Simulation summary

- a shorted capacitor of polar (Pca21) ZrO2 (001) between Ti-ended TiN(111) electrodes, 6 cation planes thick, rock-salt TiN strained to fit the film, abrupt single-domain model, polarization counted from cubic fluorite: TASK on r²SCAN+rVV10 geometries (remark: the same calculation in r2SCAN+rVV10 missed its lab check; the film is so thin that its interfaces distort its middle; includes any change in the interface's bonding) Δφ$_{Bn}$ on switching P from pointing toward the electrode to pointing away from it 0.39 eV
- an isolated pair of neutral Cd and Te atoms, lowest electronic state found, relative to the separate atoms: scalar-relativistic LDA (remark: not checked against measurements) pair interaction energy at an interatomic distance of 2.4 Å -1.372 eV, pair interaction energy at an interatomic distance of 2.6 Å -1.369 eV
- single Rh adatom on a monolayer of Rh adopting the in-plane lattice of Ir(111): transition-state theory on RPBE with r²SCAN+rVV10's prefactor (remark: not checked against measurements; functionals disagree on its spin; the added element's arrangement is assumed; only a scale, as the barrier is under 3 kT) rate constant k$_{hop}$(250 °C) per path, easiest direction 1.1e+11 s⁻¹, rate constant k$_{hop}$(400 °C) per path, easiest direction 2.1e+11 s⁻¹
- otherwise H-covered Si(001)-2×1, band of the C-C stretch of CH bonded to C and Si (one mode per cell) at the reacting site after the step C2H2(g) → C2H2* (at the two atoms of one dimer (bare Si and bare Si)), 2.4 nm² cell: DFT (PBEsol) (remark: the product may have lower forms) band position (harmonic approximation) 1466 cm-1
- α-cristobalite SiO$_2$(101) with 4.9 Q3 silanols (single Si-OH) per nm², reaction O-H* + MoOCl4 → O-MoCl4(OH)* (addition across a double bond), surface supercell of 1.63 nm²: r²SCAN+rVV10 (remark: not checked against measurements) adsorption energy of the reactant before it reacts (negative values mean binding) -0.94 eV, reaction energy relative to the separated reactants -0.40 eV
- amorphous Al2O3 on amorphous InGaZnO4, O vacancy with added NH (charge +2; 1.4 Å into the amorphous InGaZnO4 from the interface; nearest its centre are N at 1.4 Å, H at 1.4 Å and O at 1.8 Å) in a stack: PBEsol on HSE06 geometries (remark: atoms' shifts narrowly missed their lab check; one small model of the interface; includes a wider rearrangement of the stack; the passivant doesn't stay bonded at the defect) O 1s ΔBE due to the defect (initial state, single atom, r = 1.8 Å from the defect centre) 0.94 eV, Ga 2p ΔBE due to the defect (initial state, single atom, r = 1.9 Å from the defect centre) 0.11 eV, In 3d ΔBE due to the defect (initial state, single atom, r = 2.0 Å from the defect centre) 0.27 eV, O 1s ΔBE due to the defect (initial state, single atom, r = 2.1 Å from the defect centre) -0.08 eV, O 1s ΔBE due to the defect (initial state, single atom, r = 2.4 Å from the defect centre) 0.05 eV, Al 2p ΔBE due to the defect (initial state, single atom, r = 2.6 Å from the defect centre) 0.63 eV
- amorphous indium zinc oxide with an atomic In:Zn ratio of 1:1, In atom (bonded to 6 O; 3.43 Å from the defect) at an O vacancy (charge +2; the missing O was bonded to 3 In; nearest metals In at 1.9 Å, In at 2.1 Å, In at 2.6 Å, Zn at 2.9 Å and Zn at 3.3 Å): HSE06 on r²SCAN geometries (remark: such values missed their lab check, which had only other elements; a learned potential made the glass) QCC C_Q for In-115 201 MHz
- formation of Al(Me-amd)(CH$_3$)* and CH$_3$* from Al(Me-amd)(CH$_3$)$_2$* at the Al/Ni-terminated (110) surface of NiAl, Me-amd: N,N'-dimethylacetamidinate: optB88-vdW//rev-vdW-DF2 (remark: the same calculation in rev-vdW-DF2 missed its lab check) forward activation barrier from the adsorbed reactant 0.25 eV, apparent activation energy relative to the gas-phase reactant -1.22 eV
- a-InGaZnO$_4$ (cooling rate 3 K/ps), O atom (bonded to 1 In, 1 Ga and 1 Zn; 3.99 Å from the defect) at interstitial H (charge -1; as a hydroxyl; nearest metals Ga at 2.2 Å, In at 2.5 Å, Zn at 2.6 Å, Ga at 2.7 Å and Ga at 2.8 Å): LAK on r²SCAN geometries (remark: such values missed their lab check; a learned potential made the glass; it may ionize in a larger cell; metals trap two of the electrons, and in HSE06 such forms are almost never as stable as charge +1; includes a lasting rearrangement of the glass) oxygen-17 quadrupolar coupling C_Q 4.88 MHz
- amorphous phase of In-Ga-Zn-O with 4:2:3 cation stoichiometry, O atom (bonded to 2 In and 1 Ga at 1.82 to 2.13 Å), melt-quench model no. 6, without defects: r²SCAN with semicore states (remark: such values missed their lab check; a learned potential made the glass) oxygen-17 quadrupolar coupling C_Q 4.61 MHz
- aqueous cleavage of the Si-O bond of SiF3-OSi(CH3)3 (a cluster model of a silylated oxide or low-k film) by water (helped by H3PO4), 1 M etchant, 3 more waters treated explicitly, associative channel: ωB97M-V/C-PCM//B3LYP-D4 (remark: this method missed its lab check; in ωB97M-V/SMD it lies below a neighboring minimum, so is no barrier from that side) Gibbs free energy of the second transition state (H transfer) relative to the separated reactants at 25 °C 32.0 kJ/mol
- diamond-structure Ge (Fd-3m) in which Ga replaces 0.781% of the atoms (N_Ga = 3.4×10²⁰ cm⁻³), periodically repeated neutral dopants, lattice constants fixed at the undoped r2SCAN values, no SOC, L-point conduction band edge: LAK on r²SCAN geometries (remark: not checked against measurements) hole Fermi energy E$_v$ − E$_F$ of the undoped host at equal hole density in the rigid-band approximation 0.209 eV, rigid-band DOS at E$_F$ of the host at the same p-type carrier concentration 2.6e+21 per eV per cm³
- the aqueous cleavage of the Si-O bond of Si(OH)F2-OSiH3 (a cluster model of SiO2) by two HF, 3 further explicit waters, etchant at 1 mol/L, its parts already together, associative path: DLPNO-CCSD(T)/CBS//B3LYP-D4 plus ωB97M-V/SMD solvation (remark: this method missed its lab check; in ωB97M-V/SMD it lies below a neighboring minimum, so is no barrier from that side) free energy of the third transition state (4 hydrogen transfers) relative to the isolated reactants at 25 °C 36.1 kJ/mol, relative Gibbs energy of TS5 (H transfer, 25 °C, separated reactants = 0) 6.6 kJ/mol
- reaction BCl(OH)(g) + e⁻ → B(OH)(g) + Cl⁻(g): PBE0-D3(BJ)//ωB97X-D3(BJ) (remark: not checked against measurements) 0 K thermochemical limit for the reaction -0.11 eV
- reaction Mo(PhEt)2* → Mo(PhEt)* + PhEt* on Mo(321), PhEt: ethylbenzene: optB88-vdW//rev-vdW-DF2 (remark: the same calculation in rev-vdW-DF2 missed its lab check; the barrier may be too low, as DFT didn't follow the whole path) forward activation barrier from the adsorbed reactant 0.26 eV, apparent activation energy relative to the gas-phase reactant -5.27 eV
- free-standing (111) slab of polar orthorhombic (Pca21) ZrO$_2$ with 3 cation layers, polar along c, 1×2 lateral cell, O²⁻ excess on the positive face and equal deficit on the negative face, each 1 per 92 Å²: LDA on r²SCAN+rVV10 geometries (remark: not checked against measurements) surface energy γ (mean of both faces) 1.45 J/m2, relative energy with the bulk monoclinic (P21/c) phase set to zero 730.9 meV per cation, energy of the uncleaved crystal above the bulk monoclinic phase (space group P21/c) 40.1 meV per cation, energy change relative to the bare film per pair of surface charges added (negative = favorable) -0.112 eV, vacuum level offset ΔE$_{vac}$ (positive polar face minus negative polar face) 0.11 eV